First-principles data

Formula  Symmetry  System  Method  Remark  Result
tellurobismuthite (Bi2Te3)  -  freestanding sheet, layer number N = 1  rev-vdW-DF2  -  hole mass (harmonic mean over directions) 0.553 m_e
Cd2AsP3  C2  -  r2SCAN  -  hole mass (harmonic mean over directions) 0.617 m_e; highest zone-centre vibration of the computed cell 443.8 cm⁻¹; energy of mixing from CdAs2 and CdP2 in the I4122 structure 11.58 meV/atom
BiSeBr  Pnma  -  rev-vdW-DF2  doubtful: it relaxed to a cell whose proportions differ from the given one's by over 8%  hole mass (harmonic mean over directions) 0.750 m_e
Ga3Al3As3Sb2P  P31m  -  WC  -  hole mass (harmonic mean over directions) 0.176 m_e; energy of mixing from GaAlAsSb and GaAlAsP in the P3m1 structure -5.457 meV/atom
BiAsS2I2  Pmc21  -  PBE+D3  -  hole mass (harmonic mean over directions) 0.606 m_e
BaSrH3NO6  P-6  -  PBE  doubtful  hole mass (harmonic mean over directions) 4.180 m_e
Cu4InGaAl2O8  P2/m  -  revPBE  doubtful  hole mass (harmonic mean over directions) 3.607 m_e
Y4HfTi2SnO14  C2/m  -  PBE  doubtful  hole mass (harmonic mean over directions) 1.178 m_e
Be2Al3GaO8  Pm  -  PBEsol  -  hole mass (harmonic mean over directions) 2.432 m_e
Ti2N2ClBr  Pmm2  -  LDA  -  hole mass (harmonic mean over directions) 0.262 m_e
Ba2SnPbO6  I4/m  -  mBJ  -  hole mass (harmonic mean over directions) 1.661 m_e
Na2VBiO6  R3  -  AM05  doubtful  hole mass (harmonic mean over directions) 2.250 m_e
Na2Cd3Se3S  R3m  -  PBEsol  -  hole mass (harmonic mean over directions) 0.322 m_e; energy of mixing from Na2Cd3S4 and Na2Cd3Se4 in the P-43m structure -0.295 meV/atom
Sc3Al2N5  C2/m  -  PBE  -  hole mass (harmonic mean over directions) 0.425 m_e; shear modulus (Hill average) 150.9 GPa; Young's modulus (Hill average) 364.7 GPa
2H-WSSe  P63mc  freestanding sheet, layer number N = 1  rev-vdW-DF2  -  hole mass (harmonic mean over directions) 0.469 m_e
AlGa3PAs2Sb  Cm  -  rev-vdW-DF2  -  hole mass (harmonic mean over directions) 0.105 m_e
Al2SbAs  Pmc21  -  PBE  -  hole mass (harmonic mean over directions) 0.224 m_e; shear modulus (Hill average) 32.55 GPa; Young's modulus (Hill average) 82.07 GPa; highest zone-centre vibration of the computed cell 338.1 cm⁻¹; Poisson's ratio (Hill average) 0.261; Vickers hardness (empirical estimate) 4.915 GPa
MgCd2ZnS4  I-4  -  GLLB-SC  -  hole mass (harmonic mean over directions) 0.508 m_e
In4GaAlP6  Pm  -  optB88-vdW  -  hole mass (harmonic mean over directions) 0.165 m_e
Mg4ZnHg3Se2Te6  Cm  -  PBE  -  hole mass (harmonic mean over directions) 0.196 m_e; energy of mixing from Mg2Hg2SeTe3 and Mg2Zn2SeTe3 in the Pmm2 structure 0.997 meV/atom
BiSbBr6  C2  -  vdW-DF-cx  -  hole mass (harmonic mean over directions) 2.153 m_e
TaNb3N4O4  Cm  -  PBEsol  doubtful  hole mass (harmonic mean over directions) 1.199 m_e
Mg6As3P  R-3m  -  PBE  -  hole mass (harmonic mean over directions) 0.491 m_e
Sb2S3  R-3m  freestanding sheet, 2-layer  LDA  doubtful  hole mass (harmonic mean over directions) 0.461 m_e
Al2In2AsSb3  Amm2  -  r2SCAN  doubtful: the gap is so narrow that the bands may be inverted  hole mass (harmonic mean over directions) 0.105 m_e
Ga2AlAs3  Cc  -  r2SCAN  -  hole mass (harmonic mean over directions) 0.209 m_e
BN  P-6m2  freestanding sheet, 5-layer  PBE  -  hole mass (harmonic mean over directions) 5.773 m_e
Cs2BrCl  Fm-3m  -  PBE  doubtful  hole mass (harmonic mean over directions) 1.588 m_e
Ga3Bi3Al2O12  R3  -  PBEsol  -  hole mass (harmonic mean over directions) 2.950 m_e
LiBaH3  Pm-3m  -  r2SCAN  -  hole mass (harmonic mean over directions) 0.393 m_e
Cd12S9TeSe2  P31m  -  PBEsol  -  hole mass (harmonic mean over directions) 0.254 m_e; energy of mixing from Cd4S3Se and Cd4S3Te in the P3m1 structure -0.492 meV/atom
ZnSnO3  C2/m  -  PBE  doubtful  hole mass (harmonic mean over directions) 2.911 m_e